Calculated properties

Formula; Space group; Functional; Remark; Result
KGd2H2S2; I4/mmm; r²SCAN; the magnetic order is undecided; "largest atomic magnetic moment 7.00 μ_B; magnetization 0.00 T; absolute value of the spin polarization at E_F 0.00 %; energy gain of the FM state over the most stable alternative spin configuration -1 meV per magnetic atom"
Mn3As4; C2/m, monoclinic; r²SCAN; -; "largest atomic magnetic moment 3.34 μ_B; magnetization 0.85 T; absolute value of the spin polarization at E_F 55 %; energy gain of the FM state over the most stable alternative spin configuration 29 meV per magnetic atom"
La9Ni5O19; Fmm2; HSE; the magnetic order is undecided; "largest atomic magnetic moment 1.64 μ_B; magnetization 0.02 T"
SrCe2O4; P63/mmc; r²SCAN; -; "largest atomic magnetic moment 0.86 μ_B; magnetization 0.00 T; energy gain of the FM state over the most stable alternative spin configuration -2 meV per magnetic atom"
MnMoNbZr3Ge3; Pmn21, orthorhombic; r²SCAN; -; "largest atomic magnetic moment 3.54 μ_B; magnetization 0.00 T; absolute value of the spin polarization at E_F 0.00 %; energy gain of the FM state over the most stable alternative spin configuration -45 meV per magnetic atom"
TcW3As8; C2/m, monoclinic; r²SCAN; the magnetic order is undecided; "largest atomic magnetic moment 0.41 μ_B; magnetization 0.00 T; absolute value of the spin polarization at E_F 0.00 %; energy gain of the FM state over the most stable alternative spin configuration -3 meV per magnetic atom"
Na17BaMg18RhBi17; Cm; r²SCAN+rVV10; the magnetic order is undecided; "largest atomic magnetic moment 0.06 μ_B; magnetization 0.01 T; absolute value of the spin polarization at E_F 93 %"
Zn2Fe3Se6O24; P-1, triclinic; r²SCAN+U; the magnetic order is undecided; "largest atomic magnetic moment 4.03 μ_B; magnetization 0.29 T; energy gain of the FM state over the most stable alternative spin configuration 0.0 meV per magnetic atom"